## Si: silicon with 1 P added and 3 Si removed, in charge state +1, structure 6fa504
PBEsol results
total energy change from the initial state: -0.15 eV